DFT results

## spinel MgSc2Se4 [Fd-3m], (310) surface
r2SCAN+rVV10 results
surface energy per unit area: 0.8 J/m²

## Zn23Lu6 [Fm-3m]
r²SCAN results
calculated band gap: 0.0 eV

## Ga2Sr2S5 [Pbca], (100) facet
r²SCAN results
surface energy per unit area: 0.5 J/m²

## Hf2N2S [Immm]
HSE06+D3 results
E_f: -1.9 eV per atom